| Crystal | Space group | System | Theory | Remark | Result |
|---|---|---|---|---|---|
| Si(100)-(2×1), with one H on each dimer atom | - | S atom (in O2S; bonded to 2 O, and to Si of the surface) of reacted SO2 (inserted into a surface Si-Si bond), coverage 0.85 per nm² | r²SCAN+rVV10 | other products may be lower | d_min(S–O) 1.47 Å; maximum bond distance r_max(S–O) 1.66 Å; r(S_ads–Si_surf) 2.29 Å; vertical offset Δz from the highest non-H atom of the pre-adsorption surface 1.8 Å |
| amorphous oxide of In and Zn in the atomic ratio 1:3 | - | O atom (bonded to 1 In and 3 Zn; to 4 Zn without the defect; 2.44 Å from the defect) at interstitial H (charge -1; as H on metal; nearest metals Zn at 1.6 Å, Zn at 1.8 Å, Zn at 1.8 Å, Zn at 2.5 Å and Zn at 3.3 Å) | r²SCAN | such values missed their lab check; a learned potential made the glass; usually not the lowest form at this charge | ¹⁷O quadrupolar coupling constant C_Q 4.49 MHz; η (EFG) 0.12 |
| Si2W | I4/mmm, No. 139 | Pt-on-W substitution (Pt_{W}), rich limits set by the pure elements or spontaneous vacancies, ignoring other compounds | PBEsol on r²SCAN geometries | not checked against measurements; may not be converged with the cell's size | dissolution energy of Pt from bulk Pt (W-rich) 1.91 eV; dissolution energy of Pt from bulk Pt (Si-rich) 0.57 eV |
| GaMg | I4_1/a, No. 88 | r2SCAN structure | LAK | - | average Fermi velocity 8.62 ×10⁵ m/s |
| (10-14) surface of NiCl2 | - | reaction Ni* + 2 Cl* + 2 SMe2(g) → Ni vacancy + NiCl2(SMe2)2(g) at a top Ni atom (originally bonded to 5 Cl), 1.44 nm² cell | r²SCAN+rVV10 | not checked against measurements; another spin state is close in energy | ΔE_overall per atom removed 1.03 eV |
| F-terminated amorphous Al2O3 (7.2 F nm⁻²) | - | surface Al atom (bonded to F and 3 O, and to C of the adsorbate; 1.4 Å below the adsorbate-free surface's top heavy atom) beside intact adsorbed AlMe3, coverage 0.90 per nm² | r²SCAN ΔSCF on r²SCAN+rVV10 geometries | its lab check passed, but had no case like this; one small patch, and a learned potential made the glass; the surface is metastable, as it has a lower form; partly dissociated, with a bond stretched by over 18%; its calibration, in a metal, may not carry over; at best metastable, as a reacted form is lower; a bond of the surface opens | Al 2p3/2 XPS peak position on a binding-energy scale zeroed at the adsorbate-free surface's vacuum level and calibrated with one measured line 81.12 eV |
| the gas-phase dissociative ionization e⁻ + TiCpH2 → TiH2 + Cp⁺ + 2 e⁻ | - | - | CCSD(T)//ωB97X-D3(BJ) | not checked against measurements | thermochemical onset at 0 K 12.83 eV |
| Se_S point defect in suspended monolayer 1T-HfS2 | - | - | r²SCAN+rVV10 | - | thermodynamically stable charge state with the Fermi level at mid-gap 0.00 e |
| amorphous HfO2 surface with an OH density of 6.7 nm⁻² | - | reaction O-H* + Hf(OtBu)4 → O-Hf(OtBu)3* + tBuOH (Hf(OtBu)4 = tetrakis(tert-butoxo)hafnium) at a full inhibitor layer of aniline (bound by aniline + OH* → C6H6N* + H2O; 4.2 per nm²), less one molecule per cell,, 1.19 nm² cell | rev-vdW-DF2//r²SCAN+rVV10 | not checked against measurements; a surface atom is drawn up, over an unknown barrier; one patch of a glass that a learned potential made | E(adsorbed products) − E(separated reactants) 0.43 eV; ΔE_r for non-interacting reactants going to non-interacting products 0.87 eV |
| the reaction SiH2SiH2* → 2 SiH2* on Si-terminated TaSi2(10-12) | - | - | harmonic transition-state theory on rev-vdW-DF2 | this method missed its lab check on barriers | log10 of the site-normalized backward rate constant in s⁻¹ at unit coverages, 300 °C 8.8 |
| O vacancy with 2 added H atoms near the amorphous SiO2/amorphous InGaZnO4 interface | - | 0.3 Å into the amorphous SiO2 from interface 1 | HISS | one site in one model; the passivant doesn't stay bonded at the defect; its depth differs with its charge; the same calculation in HSE06 missed its lab check | +4/+2 CTL referenced to the VBM of amorphous InGaZnO4 2.04 eV |
| 3C-CSi | F-43m, No. 216 | Pb-on-Si substitution (Pb_{Si}), neutral, 1e20 defects/cm³ | r²SCAN + T-matrix and Boltzmann transport | this method missed its lab check | lattice thermal conductivity at 300 K with a boundary scattering length of 20 nm 31.3 W/m-K; lattice thermal conductivity at 300 K with a boundary scattering length of 100 nm 70.3 W/m-K; lattice thermal conductivity at 300 K with a boundary scattering length of 1000 nm 108 W/m-K |
| C | Fd-3m | Ba on C's site, neutral | r²SCAN + T-matrix and Boltzmann transport | this method missed its lab check | defect concentration for a 10% reduction in lattice thermal conductivity at 300 K 8.5e+17 cm^-3; defect concentration for a 50% reduction in lattice thermal conductivity at 300 K 1.2e+19 cm^-3 |
| gaseous Ni(O2CH)2 | - | name: bis(formato)nickel | ωB97X-D3(BJ) | a ground state's spin is unsure | E_ZPE 1.324 eV |
| (2×1) reconstruction of clean Ge(001) | - | band of the umbrella of SiH3 bonded to Si (one mode per cell) at the reacting site after the step Si2H6(g) → Si2H5* + H* (at neighbouring atoms of two dimers in one row (bare Ge and bare Ge)), 2.6 nm² cell | GGA-PBEsol | not checked against measurements; the product may have lower forms | IR intensity per cell from the dynamic dipole normal to the surface 0.9 km/mol |
| the transition state of the gas-phase protolysis Co(acac)2 + HCOOH → Co(HCOO)(acac) + Hacac | - | quartet path; Hacac: acetylacetone (enol), acac: acetylacetonate | ωB97X-D3(BJ) | - | imaginary frequency magnitude 30 cm^-1; net Hirshfeld charge on the first reactant moiety 0.19 e; net spin population (α − β) on the first reactant moiety 2.92 |